Simulation summary

Q: What does RPBE ΔSCF on r2SCAN+rVV10 geometries give for a surface Ru atom (bonded to 9 Ru, and to C and Si of the adsorbate; 0.2 Å above the adsorbate-free surface's top heavy atom) beside reacted SiMe3F (split into C2H6FSi (on Ru) and CH3 (on Ru)) on Ru(0001) (clean surface) (coverage 0.99 per nm²) (remark: its lab check passed, but had no case like this; other products may be lower)?
A: The core-level Ru 3d5/2 binding energy (from the Fermi level, calibrated to one measured line) is 279.79 eV and the core-level Ru 3d5/2 binding-energy shift (relative to the substrate's own line) is -0.21 eV.